Computed values

* Ca2 Ni3 Pd1 Sn4 (P-4m2, tetragonal): DFT (r2SCAN) V_zz(Ca) 0.53 ×10²¹ V/m², Ca quadrupolar asymmetry parameter η_Q 0.08, magnitude of the Ca quadrupole coupling constant 0.520 MHz, Ca NQR frequency ν_NQR (highest line) 0.111 MHz, V_zz(Pd) 3.72 ×10²¹ V/m², Pd quadrupolar asymmetry parameter η_Q 0.00